Calculated properties

r2SCAN predicts that the cesium rubidium lead fluoride CsRbPb2F6 (No. 38) has a magnetization M of 0.0 Bohr magnetons per atom.